Task: estimate the hybrid DFT (HSE06) result for the vacancy–H complex (V_Ge–Hᵢ) in diamond-cubic germanium (Fd-3m, cubic) (at the measured lattice, charge -2, spin 1/2, about Cs symmetry, nucleus: Ge with 4 Ge at 2.45 to 2.49 Å, 4.31 Å from the atom with the most spin, mean of 2 alike) (remark: probably depends on the cell's size; sensitive to the k-mesh; the isotropic part lacks core polarization).
Answer: ⁷³Ge hyperfine principal value A1 (ordered by increasing magnitude) -6.99 MHz, ⁷³Ge A-tensor principal component (second largest in magnitude) -7.29 MHz and germanium-73 hyperfine interaction along the principal axis of strongest coupling -13.6 MHz